{"compound": "amorphous SiO2 with 4.1 OH/nm²", "system": "reaction OH* + ethanedithiol → C2H5S2* + H2O (ethanedithiol = 1,2-ethanedithiol), lateral cell area: 1.45 nm²", "method": "r2SCAN+rVV10", "remark": "this method missed its lab check on barriers; one patch of a glass that a learned potential made; the slab has a lower form", "Ea from the adsorbed state [eV]": 1.60, "saddle-point energy relative to the isolated reactants [eV]": 0.71}
{"compound": "hydrogen-terminated Si(001)-2×1 surface", "system": "reaction Ga(CH3)3(g) + H* → Ga(CH3)2* + CH4(g) (exchange with a surface group; the two bonds swap partners) at a surface Si atom, periodic cell with a 2.36 nm² cross section", "method": "HSE06-D3(BJ)//r2SCAN+rVV10 with a CCSD(T) cluster correction", "remark": "not checked against measurements", "Ea (from the adsorbed state) [eV]": 1.31, "ΔETS (vs. separated reactants) [eV]": 0.80, "reverse activation energy relative to the adsorbed products [eV]": 1.94, "overall Ea (max. rise from any state to a later state, incl. desorption) [eV]": 1.31}